{"formula": "indium gallium oxide (amorphous, 2 In per 1 Ga)", "case": "Ga atom (bonded to 5 O; 2.78 Å from the defect) at interstitial H (charge -1; as a hydroxyl; nearest metals In at 2.6 Å, In at 2.6 Å, In at 2.6 Å, Ga at 2.8 Å and In at 2.9 Å)", "xc": "DFT-r2SCAN", "remark": "not checked against measurements; a learned potential made the glass; it may ionize in a larger cell; metals trap two of the electrons, and in HSE06 such forms are almost never as stable as charge +1; without the cell's charged background, about 0.2 eV higher per unit of positive charge; with the core hole its sign may differ", "Ga 1s BE shift (initial state only) vs. mean Ga BE of the defect-free film [eV]": -0.35, "change in the atom's initial-state Ga 1s binding energy on introducing the defect [eV]": -0.48}
{"formula": "gallium zinc oxide (amorphous, 1 Ga per 1 Zn)", "case": "Ga atom (bonded to 4 O; 3.79 Å from the defect) at an O vacancy holding one H (charge -1; as H on metal; the missing O was bonded to 2 Ga and 1 Zn; nearest metals Zn at 1.7 Å, Ga at 1.9 Å, Zn at 2.5 Å, Zn at 3.0 Å and Ga at 3.1 Å)", "xc": "DFT-r2SCAN", "remark": "not checked against measurements; a learned potential made the glass; metals trap two of the electrons; includes a lasting rearrangement of the glass; without the cell's charged background, about 0.2 eV higher per unit of positive charge; with the core hole its sign may differ", "Ga 1s BE shift (initial state only) vs. mean Ga BE of the defect-free film [eV]": -0.06, "change in the atom's initial-state Ga 1s binding energy on introducing the defect [eV]": 0.20}
{"formula": "indium gallium oxide (amorphous, 1 In per 2 Ga)", "case": "Ga atom (neighbours O at 1.86, 1.88 and 1.94 Å; H at 1.54 Å; nearest metal Ga at 3.12 Å; 1.54 Å from the defect) at interstitial H (charge -1; as H on metal; nearest metals Ga at 1.5 Å, Ga at 2.5 Å, Ga at 3.0 Å, Ga at 3.1 Å and Ga at 3.3 Å)", "xc": "DFT-r2SCAN", "remark": "not checked against measurements; a learned potential made the glass; usually not the lowest form at this charge; without the cell's charged background, about 0.2 eV higher per unit of positive charge; with the core hole its sign may differ", "Ga 1s BE shift (initial state only) vs. mean Ga BE of the defect-free film [eV]": -0.22, "change in the atom's initial-state Ga 1s binding energy on introducing the defect [eV]": -0.12}
{"formula": "Ga2O3 (amorphous)", "case": "Ga atom (bonded to 5 O; to 4 O without the defect; 3.87 Å from the defect) at an O vacancy holding one H (charge +1; as H on metal; the missing O was bonded to 3 Ga; nearest metals Ga at 1.6 Å, Ga at 2.8 Å, Ga at 3.0 Å, Ga at 3.1 Å and Ga at 3.3 Å)", "xc": "DFT-r2SCAN", "remark": "not checked against measurements; a learned potential made the glass; without the cell's charged background, about 0.2 eV higher per unit of positive charge; with the core hole its sign may differ", "Ga 1s BE shift (initial state only) vs. mean Ga BE of the defect-free film [eV]": -0.24, "change in the atom's initial-state Ga 1s binding energy on introducing the defect [eV]": -0.19}
{"formula": "gallium zinc oxide (amorphous, 5 Ga per 1 Zn)", "case": "Ga atom (bonded to 4 O; 3.82 Å from the defect) at an O vacancy holding two H (charge +2; as one H on metal and a hydroxyl; the missing O was bonded to 3 Ga; nearest metals Ga at 1.8 Å, Ga at 1.8 Å, Ga at 2.5 Å, Ga at 3.3 Å and Ga at 3.4 Å)", "xc": "DFT-r2SCAN", "remark": "not checked against measurements; a learned potential made the glass; without the cell's charged background, about 0.2 eV higher per unit of positive charge; with the core hole its sign may differ", "Ga 1s BE shift (initial state only) vs. mean Ga BE of the defect-free film [eV]": 0.62, "change in the atom's initial-state Ga 1s binding energy on introducing the defect [eV]": 0.22}
{"formula": "amorphous In-Ga oxide (In:Ga = 1:5)", "case": "Ga atom (with a share of the trapped electrons; neighbours O at 1.86, 1.93 and 1.98 Å; nearest metal Ga at 2.44 Å; 1.39 Å from the defect) at an O vacancy with one H 3.0 Å away (charge -1; as H on metal; the missing O was bonded to 3 Ga; the metals nearest to the vacant site are Ga at 1.4 Å, Ga at 1.7 Å, Ga at 2.2 Å, Ga at 3.5 Å and Ga at 3.5 Å)", "xc": "DFT-r2SCAN", "remark": "not checked against measurements; a learned potential made the glass; metals trap two of the electrons, and in HSE06 such forms are almost never as stable as charge +1; includes a lasting rearrangement of the glass; without the cell's charged background, about 0.2 eV higher per unit of positive charge; with the core hole its sign may differ", "Ga 1s BE shift (initial state only) vs. mean Ga BE of the defect-free film [eV]": 0.09, "change in the atom's initial-state Ga 1s binding energy on introducing the defect [eV]": -0.23}
{"formula": "amorphous mixed oxide of indium, gallium and zinc in the atomic proportions 1:2:1", "case": "Ga atom (with a share of the trapped electrons; neighbours O at 1.89, 1.97 and 2.02 Å; H at 2.05 Å; nearest metal Ga at 2.40 Å; 1.69 Å from the defect) at an O vacancy holding one H (charge -1; as H on metal; the missing O was bonded to 1 In and 2 Ga; nearest metals Ga at 1.7 Å, Ga at 2.1 Å, Ga at 2.5 Å, In at 3.2 Å and In at 3.4 Å)", "xc": "DFT-r2SCAN", "remark": "not checked against measurements; a learned potential made the glass; metals trap two of the electrons, and in HSE06 such forms are almost never as stable as charge +1; includes a lasting rearrangement of the glass; without the cell's charged background, about 0.2 eV higher per unit of positive charge; with the core hole its sign may differ", "Ga 1s BE shift (initial state only) vs. mean Ga BE of the defect-free film [eV]": -0.04, "change in the atom's initial-state Ga 1s binding energy on introducing the defect [eV]": 0.01}
{"formula": "amorphous mixed oxide of indium, gallium and zinc in the atomic proportions 2:1:1", "case": "Ga atom (bonded to 5 O and 1 H; to 5 O without the defect; 1.89 Å from the defect) at interstitial H (charge -1; as H on metal; nearest metals In at 1.8 Å, Ga at 1.9 Å, Ga at 2.7 Å, Ga at 3.2 Å and In at 3.2 Å)", "xc": "DFT-r2SCAN", "remark": "not checked against measurements; a learned potential made the glass; the structure isn't a minimum in HSE06; usually not the lowest form at this charge; includes a lasting rearrangement of the glass; without the cell's charged background, about 0.2 eV higher per unit of positive charge; with the core hole its sign may differ", "Ga 1s BE shift (initial state only) vs. mean Ga BE of the defect-free film [eV]": 0.26, "change in the atom's initial-state Ga 1s binding energy on introducing the defect [eV]": 0.17}
{"formula": "a-InGaZnO4 (cooling rate 270 K/ps)", "case": "Ga atom (bonded to 4 O; 3.25 Å from the defect) at interstitial H (charge +1; as a hydroxyl; nearest metals Zn at 2.3 Å, Zn at 2.5 Å, Ga at 2.7 Å, Ga at 3.0 Å and In at 3.0 Å)", "xc": "DFT-r2SCAN", "remark": "not checked against measurements; a learned potential made the glass; without the cell's charged background, about 0.2 eV higher per unit of positive charge; with the core hole its sign may differ", "Ga 1s BE shift (initial state only) vs. mean Ga BE of the defect-free film [eV]": -0.13, "change in the atom's initial-state Ga 1s binding energy on introducing the defect [eV]": 0.10}
{"formula": "amorphous mixed oxide of indium, gallium and zinc in the atomic proportions 2:3:1", "case": "Ga atom (bonded to 5 O; 3.90 Å from the defect) at an O vacancy with one H 2.1 Å away (charge -1; as H on metal; the missing O was bonded to 1 In and 2 Ga; the metals nearest to the vacant site are Ga at 1.6 Å, Ga at 1.6 Å, In at 2.3 Å, Ga at 3.5 Å and Ga at 3.8 Å)", "xc": "DFT-r2SCAN", "remark": "not checked against measurements; a learned potential made the glass; metals trap two of the electrons, and in HSE06 such forms are almost never as stable as charge +1; without the cell's charged background, about 0.2 eV higher per unit of positive charge; with the core hole its sign may differ", "Ga 1s BE shift (initial state only) vs. mean Ga BE of the defect-free film [eV]": -0.26, "change in the atom's initial-state Ga 1s binding energy on introducing the defect [eV]": 0.14}
{"formula": "gallium zinc oxide (amorphous, 2 Ga per 1 Zn)", "case": "Ga atom (with a share of the trapped electrons; neighbours O at 1.85, 1.89 and 1.91 Å; nearest metal Ga at 2.44 Å; 1.5 Å from the defect) at an O vacancy (charge 0; the missing O was bonded to 2 Ga and 1 Zn; nearest metals Ga at 1.2 Å, Ga at 1.5 Å, Zn at 2.7 Å, Ga at 3.5 Å and Zn at 3.6 Å)", "xc": "DFT-r2SCAN", "remark": "not checked against measurements; a learned potential made the glass; includes a lasting rearrangement of the glass; with the core hole its sign may differ", "Ga 1s BE shift (initial state only) vs. mean Ga BE of the defect-free film [eV]": 0.07, "change in the atom's initial-state Ga 1s binding energy on introducing the defect [eV]": 0.16}
{"formula": "amorphous Ga-Zn oxide (Ga:Zn = 1:2)", "case": "Ga atom (bonded to 5 O; 2.40 Å from the defect) at interstitial H (charge +1; as a hydroxyl; nearest metals Ga at 2.4 Å, Zn at 2.5 Å, Zn at 2.6 Å, Zn at 2.8 Å and Ga at 2.9 Å)", "xc": "DFT-r2SCAN", "remark": "not checked against measurements; a learned potential made the glass; includes a lasting rearrangement of the glass; without the cell's charged background, about 0.2 eV higher per unit of positive charge; with the core hole its sign may differ", "Ga 1s BE shift (initial state only) vs. mean Ga BE of the defect-free film [eV]": 0.55, "change in the atom's initial-state Ga 1s binding energy on introducing the defect [eV]": 0.11}
{"formula": "amorphous In-Ga-Zn oxide (In:Ga:Zn = 1:1:4)", "case": "Ga atom (bonded to 4 O; 3.89 Å from the defect) at interstitial H (charge +1; as a hydroxyl; nearest metals Zn at 2.4 Å, Zn at 2.5 Å, Zn at 2.5 Å, Zn at 2.7 Å and In at 3.2 Å)", "xc": "DFT-r2SCAN", "remark": "not checked against measurements; a learned potential made the glass; without the cell's charged background, about 0.2 eV higher per unit of positive charge; with the core hole its sign may differ", "Ga 1s BE shift (initial state only) vs. mean Ga BE of the defect-free film [eV]": 0.14, "change in the atom's initial-state Ga 1s binding energy on introducing the defect [eV]": 0.04}
{"formula": "amorphous mixed oxide of indium, gallium and zinc in the atomic proportions 10:1:1", "case": "Ga atom (neighbours O at 1.87, 1.88, 1.96 and 1.98 Å; H at 1.79 Å; nearest metal Zn at 3.01 Å; 1.79 Å from the defect) at an O vacancy holding one H (charge +1; as H on metal; the missing O was bonded to 1 In, 1 Ga and 1 Zn; nearest metals Ga at 1.8 Å, Zn at 2.0 Å, In at 2.2 Å, In at 3.3 Å and In at 3.7 Å)", "xc": "DFT-r2SCAN", "remark": "not checked against measurements; a learned potential made the glass; the structure isn't a minimum in HSE06; without the cell's charged background, about 0.2 eV higher per unit of positive charge; with the core hole its sign may differ", "Ga 1s BE shift (initial state only) vs. mean Ga BE of the defect-free film [eV]": 0.18, "change in the atom's initial-state Ga 1s binding energy on introducing the defect [eV]": 0.56}
{"formula": "gallium zinc oxide (amorphous, 1 Ga per 5 Zn)", "case": "Ga atom (with a share of the trapped electrons; neighbours O at 1.88, 1.89 and 1.97 Å; nearest metal Zn at 2.38 Å; 4.63 Å from the defect) at an O vacancy holding one H (charge -1; as H on metal; the missing O was bonded to 1 Ga and 3 Zn; nearest metals Ga at 1.7 Å, Zn at 1.8 Å, Zn at 2.3 Å, Zn at 2.6 Å and Zn at 3.1 Å)", "xc": "DFT-r2SCAN", "remark": "not checked against measurements; a learned potential made the glass; it may ionize in a larger cell; metals trap two of the electrons, and in HSE06 such forms are almost never as stable as charge +1; without the cell's charged background, about 0.2 eV higher per unit of positive charge; with the core hole its sign may differ", "Ga 1s BE shift (initial state only) vs. mean Ga BE of the defect-free film [eV]": -0.43, "change in the atom's initial-state Ga 1s binding energy on introducing the defect [eV]": -0.58}
{"formula": "indium gallium oxide (amorphous, 1 In per 1 Ga)", "case": "Ga atom (bonded to 5 O; 2.63 Å from the defect) at an O vacancy holding one H (charge +1; as H on metal; the missing O was bonded to 2 In and 2 Ga; nearest metals Ga at 1.6 Å, In at 2.2 Å, In at 2.3 Å, Ga at 2.6 Å and Ga at 3.6 Å)", "xc": "DFT-r2SCAN", "remark": "not checked against measurements; a learned potential made the glass; without the cell's charged background, about 0.2 eV higher per unit of positive charge; with the core hole its sign may differ", "Ga 1s BE shift (initial state only) vs. mean Ga BE of the defect-free film [eV]": 0.49, "change in the atom's initial-state Ga 1s binding energy on introducing the defect [eV]": 0.34}
{"formula": "amorphous mixed oxide of indium, gallium and zinc in the atomic proportions 3:2:1", "case": "Ga atom (neighbours O at 1.85, 1.87, 1.99 and 2.26 Å; H at 1.57 Å; nearest metal Ga at 3.12 Å; 1.57 Å from the defect) at an O vacancy holding one H (charge -1; as H on metal; the missing O was bonded to 1 In, 2 Ga and 1 Zn; nearest metals Ga at 1.8 Å, Ga at 2.2 Å, In at 2.5 Å, Ga at 3.0 Å and Zn at 3.2 Å)", "xc": "DFT-r2SCAN", "remark": "not checked against measurements; a learned potential made the glass; it may ionize in a larger cell; metals trap two of the electrons, and in HSE06 such forms are almost never as stable as charge +1; includes a lasting rearrangement of the glass; without the cell's charged background, about 0.2 eV higher per unit of positive charge; with the core hole its sign may differ", "Ga 1s BE shift (initial state only) vs. mean Ga BE of the defect-free film [eV]": 0.17, "change in the atom's initial-state Ga 1s binding energy on introducing the defect [eV]": 0.10}
{"formula": "amorphous In-Ga-Zn oxide (In:Ga:Zn = 1:3:2)", "case": "Ga atom (bonded to 5 O; to 4 O without the defect; 3.80 Å from the defect) at an O vacancy with one H 3.6 Å away (charge -1; as H on metal; the missing O was bonded to 1 Ga and 3 Zn; the metals nearest to the vacant site are Zn at 1.2 Å, Ga at 1.6 Å, Zn at 2.4 Å, Ga at 3.0 Å and Ga at 3.5 Å)", "xc": "DFT-r2SCAN", "remark": "not checked against measurements; a learned potential made the glass; metals trap two of the electrons, and in HSE06 such forms are almost never as stable as charge +1; without the cell's charged background, about 0.2 eV higher per unit of positive charge; with the core hole its sign may differ", "Ga 1s BE shift (initial state only) vs. mean Ga BE of the defect-free film [eV]": -0.06, "change in the atom's initial-state Ga 1s binding energy on introducing the defect [eV]": -0.04}
{"formula": "amorphous mixed oxide of indium, gallium and zinc in the atomic proportions 2:1:2", "case": "Ga atom (bonded to 4 O; 3.24 Å from the defect) at an O vacancy with one H 3.5 Å away (charge -1; as H on metal; the missing O was bonded to 1 In, 1 Ga and 1 Zn; the metals nearest to the vacant site are Zn at 1.7 Å, In at 1.9 Å, In at 2.4 Å, Zn at 3.3 Å and In at 3.4 Å)", "xc": "DFT-r2SCAN", "remark": "not checked against measurements; a learned potential made the glass; it may ionize in a larger cell; metals trap two of the electrons, and in HSE06 such forms are almost never as stable as charge +1; without the cell's charged background, about 0.2 eV higher per unit of positive charge; with the core hole its sign may differ", "Ga 1s BE shift (initial state only) vs. mean Ga BE of the defect-free film [eV]": 0.43, "change in the atom's initial-state Ga 1s binding energy on introducing the defect [eV]": 0.12}
{"formula": "amorphous mixed oxide of indium, gallium and zinc in the atomic proportions 3:1:1", "case": "Ga atom (bonded to 4 O; 2.91 Å from the defect) at an O vacancy holding one H (charge +1; as H on metal; the missing O was bonded to 3 In and 1 Zn; nearest metals In at 2.1 Å, In at 2.2 Å, Zn at 2.2 Å, In at 2.4 Å and Ga at 2.9 Å)", "xc": "DFT-r2SCAN", "remark": "not checked against measurements; a learned potential made the glass; without the cell's charged background, about 0.2 eV higher per unit of positive charge; with the core hole its sign may differ", "Ga 1s BE shift (initial state only) vs. mean Ga BE of the defect-free film [eV]": -0.20, "change in the atom's initial-state Ga 1s binding energy on introducing the defect [eV]": 0.09}
{"formula": "amorphous In-Ga-Zn oxide (In:Ga:Zn = 2:1:3)", "case": "Ga atom (bonded to 4 O; 3.15 Å from the defect) at an O vacancy holding one H (charge -1; as H on metal; the missing O was bonded to 2 In, 1 Ga and 1 Zn; nearest metals In at 2.0 Å, In at 2.2 Å, Zn at 2.5 Å, Ga at 3.0 Å and Zn at 3.1 Å)", "xc": "DFT-r2SCAN", "remark": "not checked against measurements; a learned potential made the glass; metals trap two of the electrons, and in HSE06 such forms are almost never as stable as charge +1; without the cell's charged background, about 0.2 eV higher per unit of positive charge; with the core hole its sign may differ", "Ga 1s BE shift (initial state only) vs. mean Ga BE of the defect-free film [eV]": 0.26, "change in the atom's initial-state Ga 1s binding energy on introducing the defect [eV]": 0.06}
{"formula": "amorphous mixed oxide of indium, gallium and zinc in the atomic proportions 5:1:6", "case": "Ga atom (bonded to 4 O; 3.71 Å from the defect) at interstitial H (charge -1; as H on metal; nearest metals Zn at 1.6 Å, In at 2.6 Å, Zn at 2.7 Å, Ga at 3.1 Å and Zn at 3.1 Å)", "xc": "DFT-r2SCAN", "remark": "not checked against measurements; a learned potential made the glass; usually not the lowest form at this charge; includes a lasting rearrangement of the glass; without the cell's charged background, about 0.2 eV higher per unit of positive charge; with the core hole its sign may differ", "Ga 1s BE shift (initial state only) vs. mean Ga BE of the defect-free film [eV]": 0.16, "change in the atom's initial-state Ga 1s binding energy on introducing the defect [eV]": 0.18}
{"formula": "amorphous mixed oxide of indium, gallium and zinc in the atomic proportions 1:4:1", "case": "Ga atom (bonded to 4 O; 2.58 Å from the defect) at an O vacancy holding two H (charge 0; as two H on metals; the missing O was bonded to 2 Ga and 1 Zn; nearest metals Ga at 1.8 Å, Ga at 2.4 Å, Zn at 2.6 Å, Ga at 3.0 Å and Ga at 3.6 Å)", "xc": "DFT-r2SCAN", "remark": "not checked against measurements; a learned potential made the glass; includes a lasting rearrangement of the glass; with the core hole its sign may differ", "Ga 1s BE shift (initial state only) vs. mean Ga BE of the defect-free film [eV]": 0.18, "change in the atom's initial-state Ga 1s binding energy on introducing the defect [eV]": 0.20}
{"formula": "amorphous mixed oxide of indium, gallium and zinc in the atomic proportions 5:1:3", "case": "Ga atom (bonded to 4 O; 2.84 Å from the defect) at interstitial H (charge +1; as a hydroxyl; nearest metals Ga at 2.3 Å, In at 2.5 Å, Ga at 2.8 Å, In at 2.9 Å and Zn at 3.0 Å)", "xc": "DFT-r2SCAN", "remark": "not checked against measurements; a learned potential made the glass; includes a lasting rearrangement of the glass; without the cell's charged background, about 0.2 eV higher per unit of positive charge; with the core hole its sign may differ", "Ga 1s BE shift (initial state only) vs. mean Ga BE of the defect-free film [eV]": -0.36, "change in the atom's initial-state Ga 1s binding energy on introducing the defect [eV]": -0.36}
{"formula": "indium gallium oxide (amorphous, 3 In per 1 Ga)", "case": "Ga atom (bonded to 4 O; 3.96 Å from the defect) at interstitial H (charge +1; as a hydroxyl; nearest metals Ga at 2.2 Å, In at 2.6 Å, In at 2.6 Å, In at 2.7 Å and In at 2.7 Å)", "xc": "DFT-r2SCAN", "remark": "not checked against measurements; a learned potential made the glass; without the cell's charged background, about 0.2 eV higher per unit of positive charge; with the core hole its sign may differ", "Ga 1s BE shift (initial state only) vs. mean Ga BE of the defect-free film [eV]": -0.48, "change in the atom's initial-state Ga 1s binding energy on introducing the defect [eV]": 0.11}